Relaxed structures from a DFT study of these cases:
- H2 adsorbed on amorphous Al2O3 with 7.2 OH per nm², carrying the product of Mo(MeCp)(CO)2(NO) → Mo(MeCp)(CO)(NO)* + CO
- the reaction Mo(MeCp)(CO)(NO)* + H2 → Mo(MeCp)(CO)(NO)(H2) (which leaves the surface) on amorphous Al2O3 with 7.2 OH per nm², carrying the product of Mo(MeCp)(CO)2(NO) → Mo(MeCp)(CO)(NO)* + CO
- the reaction Mo(MeCp)(CO)(NO)* + H2 → MoH(CO)(NO)* + MeCpH on amorphous Al2O3 with 7.2 OH per nm², carrying the product of Mo(MeCp)(CO)2(NO) → Mo(MeCp)(CO)(NO)* + CO

They can include metastable forms and reference structures, such as a clean host or a free molecule. Learned potentials proposed many of the starting structures, and made any amorphous part.

A slab (Al36C7H21MoNO63), relaxed in r2SCAN+rVV10 with the first 52 atoms held:
129
Lattice="10.3634 0 0 -0.0736 10.699 0 0 0 30" pbc="T T F"
H 0.559 4.656 6
H 9.607 0.713 6.198
H 5.632 10.403 6.731
O 0.467 5.129 6.828
O 9.748 10.666 6.761
H 9.216 6.821 7.071
O 5.081 10.394 7.52
H 5.85 3.325 7.611
H 1.074 0.032 7.696
O 8.667 6.339 7.703
O 9.895 2.857 7.856
O 7.309 9.059 7.923
O 7.394 1.112 8.008
O 5.21 2.731 8.013
O 2.407 3.369 8.13
Al 9.449 4.684 8.081
Al 1.776 5.05 8.104
O 2.843 6.349 8.106
Al 8.641 10.293 8.097
O 1.708 0.529 8.281
Al 1.059 2.227 8.485
Al 5.694 1.061 8.626
O 7.882 4.029 8.639
O 9.609 8.793 8.656
Al 8.473 2.212 8.85
Al 5.698 9.097 8.78
Al 8.071 7.672 8.858
O 3.776 9.044 9.201
Al 3.864 3.176 9.336
O 0.419 4.942 9.326
O 9.387 0.712 9.424
Al 3.141 7.388 9.432
O 4.031 1.361 9.509
O 6.329 7.542 9.528
Al 2.936 10.63 9.5
O 5.972 10.427 9.972
Al 6.879 4.149 10.114
O 0.801 2.328 10.245
O 5.134 4.168 10.174
Al 10.305 8.272 10.16
O 1.593 7.613 10.329
O 9.011 7.104 10.36
O 7.605 2.534 10.503
O 2.728 4.054 10.619
Al 0.226 0.58 10.739
O 4.096 6.629 10.674
Al 0.954 4.024 10.782
O 1.936 10.629 10.955
O 7.274 5.504 11.122
Al 5.875 6.843 11.183
O 9.971 9.604 11.252
Al 4.009 4.947 11.604
Al 5.897 10.109 11.643
Al 8.882 5.948 11.714
O 10.044 4.547 11.943
Al 8.021 1.807 12.079
Al 1.996 7.266 12.081
O 9.749 1.319 12.218
O 6.379 8.441 12.213
O 4.398 10.54 12.498
O 6.895 0.547 12.578
O 2.477 5.644 12.567
O 5.234 5.973 12.621
O 0.277 7.432 12.659
Al 2.568 10.385 12.68
O 4.51 3.561 12.764
Al 10.1 9.126 12.897
O 2.756 8.529 13.055
O 7.655 3.1 13.19
O 2.319 1.425 13.331
O 8.613 5.963 13.515
O 0.9 10.218 13.52
Al 0.432 1.197 13.695
Al 3.507 2.583 13.838
Al 6.025 3.353 13.76
Al 9.621 4.397 13.788
Al 7.076 8.475 13.904
Al 5.374 0.231 14.036
O 8.823 8.661 13.978
O 0.272 2.912 14.338
Al 2.267 5.354 14.31
Al 5.153 6.135 14.33
Al 9.958 7.023 14.435
O 5.095 1.912 14.501
O 0.547 5.49 14.524
H 1.24 3.267 14.616
O 2.587 3.715 14.799
O 6.649 9.998 14.8
O 6.026 4.695 14.902
O 3.502 6.552 14.875
O 6.486 7.146 14.875
Al 2.863 8.322 14.928
O 3.93 9.966 14.906
O 9.484 0.884 14.967
O 1.01 8.021 15.152
O 8.647 4.135 15.32
Al 7.59 5.62 15.39
Al 9.181 2.519 15.746
Al 8.095 10.616 15.651
O 8.944 6.785 15.934
H 3.955 10.007 15.879
H 0.877 8.238 16.084
O 7.72 1.555 16.406
H 8.677 7.613 16.381
O 3.014 8.617 16.688
H 6.905 1.9 16.773
O 8.508 9.415 16.832
H 0.702 3.123 16.993
O 10.21 2.738 17.205
O 7.153 5.398 17.3
H 2.98 7.877 17.293
H 8.965 9.639 17.642
N 8.007 4.759 17.929
H 0.102 0.577 18.51
O 0.74 6.411 18.544
C 0.09 5.452 18.578
Mo 9.282 3.901 18.797
C 0.386 0.766 19.548
H 1.459 0.953 19.562
H 7.871 1.306 19.773
C 9.987 1.918 20.109
C 8.574 2.046 20.125
H 0.118 10.56 20.129
C 0.176 3.087 20.678
C 8.253 3.303 20.731
H 1.231 3.284 20.8
H 7.259 3.683 20.911
C 9.47 3.958 21.076
H 9.572 4.889 21.609

A molecule (C7H9MoNO2), relaxed in r2SCAN+rVV10:
20
C7H9MoNO2
Mo 0.537 0.864 -0.416
C -1.041 0.223 1.242
C -0.791 -0.901 0.4
C -1.795 -1.614 -0.444
C 0.58 -1.249 0.558
C 1.166 -0.361 1.515
C 0.165 0.548 1.92
H -1.989 0.727 1.352
H -2.321 -2.366 0.149
H -1.317 -2.121 -1.281
H -2.538 -0.925 -0.844
H 1.076 -2.075 0.072
H 2.188 -0.382 1.858
H 0.294 1.361 2.62
C 2.207 0.598 -1.425
O 3.181 0.382 -2.002
N -0.412 1.088 -1.926
O -1.117 1.118 -2.87
H 1.373 2.465 -0.419
H 0.553 2.62 -0.059
